Simulation summary

1. triclinic InSb2Te (P-1, triclinic): PET-OMat-S (machine-learned potential) E_form -0.11 eV atom⁻¹
2. orthorhombic WSi2C3 (Imm2, orthorhombic), +1.5% [001] uniaxial strain, lateral dimensions fixed: WC density of electronic states g(E) within roughly 0.2 eV on either side of the Fermi level 0.444 states/eV per atom